{"compound": "surface reaction Mo(acac)2(ads) → Mo(CH₃C(O)CHC(CH₂)O)(acac)(ads) + H(ads) on Mo(321)", "system": "acac: acetylacetonate", "method": "optB88-vdW//rev-vdW-DF2", "remark": "the same calculation in rev-vdW-DF2 missed its lab check", "activation energy (Ea) relative to the adsorbed reactant state [eV]": 0.13}